r²SCAN+U run on gamma-MnO₂ (space group C2/m), element: Li finished: mean binding energy of lithium atoms occupying interstitial voids = 3.39 eV/atom, average Li intercalation voltage = 3.39 V, volumetric strain ΔV/V0 due to filling with Li = 10.6 %, number of Li atoms inserted per formula unit = 0.33, energy above competing phases after full Li insertion = 12 meV per atom